Benchmark for PrAs (Fm-3m)

### Density
| source | value | notes |
|---|---|---|
| lab | 6.606 g/cm³ | NaCl type |
| PBEsol | 6.919 g/cm³ | calculated |
| r2SCAN+rVV10 | 6.42 g/cm³ | calculated |
| PBE | 6.35 g/cm³ | calculated |

### Formation energy
| source | value | notes |
|---|---|---|
| lab | -73.4 kcal/mol, or -1.59 eV/atom | formation enthalpy, NaCl structure |
| vdW-DF-cx | -1.54 eV/atom | calculated |
| r2SCAN+D4 | -1.777 eV/atom | calculated |
| MS2 | -1.571 eV/atom | calculated |
| PBEsol | -1.507 eV/atom | calculated |
| PBE0 | -1.767 eV/atom | calculated |
| AM05 | -1.486 eV/atom | calculated |
| r²SCAN | -1.779 eV/atom | calculated |
| LDA | -1.508 eV/atom | calculated |
| PBE | -1.5 eV/atom | calculated |
| HSE06 | -1.739 eV/atom | calculated |
| HSEsol | -1.75 eV/atom | calculated |
| r2SCAN-L | -1.675 eV/atom | calculated |
| optB86b-vdW | -1.549 eV/atom | calculated |
| BLYP | -1.516 eV/atom | calculated |

### Lattice constant a
| source | value | notes |
|---|---|---|
| lab | 6 Å | NaCl type (B1) |
| lab | 6.01 Å | NaCl type, 298 K |
| lab | 6.009 Å | NaCl type |
| lab | 6.027 Å | NaCl structure |
| LDA | 5.956 Å | calculated |
| B3LYP | 6.165 Å | calculated |
| PBE | 6.086 Å | calculated |
| vdW-DF2 | 6.243 Å | calculated |
| r²SCAN | 6.09 Å | calculated |
| revPBE | 6.128 Å | calculated |
| optB88-vdW | 6.078 Å | calculated |
| r2SCANh | 6.093 Å | calculated |
| HSE06 | 6.079 Å | calculated |
| r2SCAN+D4 | 6.076 Å | calculated |
| PBEsol | 6.002 Å | calculated |
| revTPSS | 6.043 Å | calculated |
| PBE0 | 6.082 Å | calculated |
| MS2 | 6.032 Å | calculated |